* Sc₄CSe₂S in Cmmm, orthorhombic: HSE06 density of states within about 0.4 eV of the Fermi level 0.270 states/eV per atom, shear modulus (Hill average) 68.03 GPa, Young's modulus (Hill average) 166.9 GPa, highest zone-centre vibration of the computed cell 468.5 cm⁻¹, energy of mixing from Sc4CSe3 and Sc4CS3 in the Cmmm structure 63.67 meV/atom, Poisson's ratio (Hill average) 0.227
* Al₂Au₈Y in C2/m, monoclinic: r2SCAN+D3(BJ)-ATM volume 18.0 Å³ per atom
* Fe₄La₂AsPN₂ in Amm2, orthorhombic: PBEsol (remark: doubtful: it relaxed to a cell whose proportions differ from the given one's by over 8%) Poisson's ratio (Hill average) 0.264, longitudinal speed of sound in a polycrystal 6.112 km/s, transverse speed of sound in a polycrystal 3.462 km/s, elastic Debye temperature 481.1 K
* In4GaAs5 in I-4m2, (100) surface, 8.5 Å film: HSE06 surface energy 0.54 J/m²
* Co₄VHf in F-43m, cubic, neutral vanadium vacancy (Vac_V), pure-element reservoirs, 24-atom supercell: SevenNet-0 (machine-learned potential) defect formation energy 0.94 eV
* Al₇Cu₂Hf₃ in C2/m, monoclinic, Pd-for-Cu substitution (PdCu), 1 out of 6: PBEsol density of states within about 0.4 eV of the Fermi level 0.332 states/eV per atom
* TlPbCsBr₆ in P312, trigonal: SevenNet-0 (machine-learned potential) shear modulus (Hill average) 5.70 GPa, Young's modulus (Hill average) 14.99 GPa, elastic constant C11 24.59 GPa, elastic constant C12 10.66 GPa, elastic constant C13 8.69 GPa, elastic constant C33 18.14 GPa
* (010) SnAg₂Se₃ surface in Cmc2₁, orthorhombic, 7.3 Å slab: HSE06 mean distance to the nearest neighbour 2.545 Å, distance between the film's outermost nuclei 5.262 Å, shortest distance between two atoms 2.493 Å